Computed values

1. cubic HoTe(100)/tetragonal ZnSnAs2(100): r2SCAN+rVV10 (remark: this method failed a lab check: work of separation) work per unit area to separate the interface into two free surfaces 0.97 J/m^2
2. I4/mcm W5Si3(100) on P42/mnm MnF2(100): r2SCAN+rVV10 (remark: this method failed a lab check: work of separation) work per unit area to separate the interface into two free surfaces 0.94 J/m^2
3. CsCl-type NdZn(110)/tetragonal SnO(001): r2SCAN+rVV10 (remark: this method failed a lab check: work of separation) work per unit area to separate the interface into two free surfaces 0.92 J/m^2
4. trigonal Ta2C(0001)/hexagonal Zn(0001): r2SCAN+rVV10 work per unit area to separate the interface into two free surfaces 3.37 J/m^2, shortest interatomic distance across the interface 2.63 angstrom, work function difference (Ta2C minus Zn) 0.85 eV
5. antiperovskite Na3OCl(100)/cubic SrTiO3(100): r2SCAN+rVV10 work per unit area to separate the interface into two free surfaces 1.86 J/m^2, shortest interatomic distance across the interface 1.86 angstrom, interface dipole (ID) -2.62 eV
6. hexagonal NbN(10-10)/half-Heusler ZrCoBi(110): r2SCAN+rVV10 (remark: this method failed a lab check: work of separation) work per unit area to separate the interface into two free surfaces 2.23 J/m^2
7. D0a TaNi3(100)/fcc Cu(111): r2SCAN+rVV10 work per unit area to separate the interface into two free surfaces 4.35 J/m^2, shortest interatomic distance across the interface 2.50 angstrom, work function difference (TaNi3 minus Cu) 0.02 eV
8. P63/mmc MoTe2(0001) on P-3m1 Li2CeN2(0001): r2SCAN+rVV10 work per unit area to separate the interface into two free surfaces 0.45 J/m^2, shortest interatomic distance across the interface 3.20 angstrom, interface dipole (ID) 1.43 eV
9. Pbcn CaNb2O6(100) on F-43m BeTe(110): r2SCAN+rVV10 work per unit area to separate the interface into two free surfaces 0.35 J/m^2, shortest interatomic distance across the interface 3.15 angstrom, interface dipole (ID) -1.23 eV
10. cubic Si(110)/monoclinic ZrSe3(001): r2SCAN+rVV10 work per unit area to separate the interface into two free surfaces 0.80 J/m^2, shortest interatomic distance across the interface 2.44 angstrom, interface dipole (ID) -0.12 eV
11. rhombohedral Bi2Se3(0001)/rhombohedral MoS2(0001): r2SCAN+rVV10 work per unit area to separate the interface into two free surfaces 0.26 J/m^2, shortest interatomic distance across the interface 3.31 angstrom, interface dipole (ID) -0.05 eV
12. trigonal SrGeTeO6(0001)/hexagonal BaAgSb(10-10): r2SCAN+rVV10 work per unit area to separate the interface into two free surfaces 0.61 J/m^2, shortest interatomic distance across the interface 2.32 angstrom, interface dipole (ID) -2.01 eV
13. hexagonal Cd(0001)/orthorhombic AgCuS(001): r2SCAN+rVV10 (remark: this method failed a lab check: work of separation) work per unit area to separate the interface into two free surfaces 1.15 J/m^2
14. orthorhombic TiSi(210)/trigonal Ti3O(10-10): r2SCAN+rVV10 work per unit area to separate the interface into two free surfaces 3.17 J/m^2, shortest interatomic distance across the interface 2.10 angstrom, work function difference (TiSi minus Ti3O) 1.28 eV
15. Pnma YScO3(100) on P21/c Ca3WO6(010): r2SCAN+rVV10 work per unit area to separate the interface into two free surfaces 2.78 J/m^2, shortest interatomic distance across the interface 2.01 angstrom, interface dipole (ID) 0.24 eV
16. trigonal Co2AlSi2(01-11)/tetragonal Bi2OS2(001): r2SCAN+rVV10 (remark: this method failed a lab check: work of separation) work per unit area to separate the interface into two free surfaces 0.96 J/m^2
17. I-43d Th3Sb4(110) on F-43m CuBr(110): r2SCAN+rVV10 work per unit area to separate the interface into two free surfaces 1.26 J/m^2, shortest interatomic distance across the interface 2.53 angstrom, interface dipole (ID) -0.76 eV
18. tetragonal SrO2(001)/PbFCl-type BaHCl(001): r2SCAN+rVV10 work per unit area to separate the interface into two free surfaces 0.31 J/m^2, shortest interatomic distance across the interface 2.78 angstrom, interface dipole (ID) -0.40 eV
19. cubic TiN(100)/tetragonal Mo2B(211): r2SCAN+rVV10 work per unit area to separate the interface into two free surfaces 2.57 J/m^2, shortest interatomic distance across the interface 2.16 angstrom, work function difference (TiN minus Mo2B) -2.04 eV
20. tetragonal ZrSiS(001)/monoclinic Sc2Si2O7(110): r2SCAN+rVV10 (remark: this method failed a lab check: work of separation) work per unit area to separate the interface into two free surfaces 0.30 J/m^2
21. P63/mmc Nb4AlC3(0001) on Im-3m Ta(110): r2SCAN+rVV10 work per unit area to separate the interface into two free surfaces 5.21 J/m^2, shortest interatomic distance across the interface 2.88 angstrom, work function difference (Nb4AlC3 minus Ta) -0.38 eV
22. orthorhombic P(010)/cubic GaSb(100): r2SCAN+rVV10 work per unit area to separate the interface into two free surfaces 0.44 J/m^2, shortest interatomic distance across the interface 2.70 angstrom, interface dipole (ID) 0.04 eV
23. hexagonal MoTe2(0001)/cubic PbS(100): r2SCAN+rVV10 work per unit area to separate the interface into two free surfaces 0.41 J/m^2, shortest interatomic distance across the interface 3.73 angstrom, interface dipole (ID) 0.09 eV
24. Ti(0001) on NiSi2(111): r2SCAN+rVV10 (remark: this method failed its lab check) reversible work per unit area to separate the interface into two free surfaces 3.89 J/m^2, work of adhesion (limited to the metal's work of cohesion) 3.89 J/m^2, wetting angle θ 52 degrees
25. P63/mmc Ru(0001) on R-3m Pt3Te4(0001): r2SCAN+rVV10 work per unit area to separate the interface into two free surfaces 2.16 J/m^2, shortest interatomic distance across the interface 2.56 angstrom, work function difference (Ru minus Pt3Te4) 0.43 eV
26. Mg(0001) on SrF2(110) (fluorite structure): r2SCAN+rVV10 (remark: this method failed a lab check: a work of adhesion's change between two substrates) reversible work per unit area to separate the interface into two free surfaces 0.40 J/m^2, work of adhesion (limited to the metal's work of cohesion) 0.40 J/m^2, wetting angle θ 113 degrees
27. orthorhombic HfSi2(021)/rutile IrO2(100): r2SCAN+rVV10 work per unit area to separate the interface into two free surfaces 4.48 J/m^2, shortest interatomic distance across the interface 1.64 angstrom, work function difference (HfSi2 minus IrO2) -1.37 eV
28. cubic ZrB12(100)/4H SiC(11-20): r2SCAN+rVV10 (remark: this method failed a lab check: work of separation) work per unit area to separate the interface into two free surfaces 3.73 J/m^2
29. Rh(001) on ThO2(111) (fluorite structure): r2SCAN+rVV10 (remark: this method failed a lab check: a work of adhesion's change between two substrates) reversible work per unit area to separate the interface into two free surfaces 1.61 J/m^2, work of adhesion (limited to the metal's work of cohesion) 1.61 J/m^2, wetting angle θ 118 degrees
30. cubic YZn(110)/rhombohedral Sr2NBr(10-14): r2SCAN+rVV10 (remark: this method failed a lab check: work of separation) work per unit area to separate the interface into two free surfaces 0.88 J/m^2
31. tetragonal ZnGeP2(101)/tetragonal ZnSiAs2(101), coincidence cell 2: r2SCAN+rVV10 reversible work per unit area to separate the interface into two free surfaces 1.99 J/m^2, shortest interatomic distance across the interface 2.27 angstrom, interfacial dipole step Δ_dip 0.10 eV
32. monoclinic CuAl(11-2)/tetragonal FeGa3(101): r2SCAN+rVV10 (remark: this method failed a lab check: work of separation) work per unit area to separate the interface into two free surfaces 2.92 J/m^2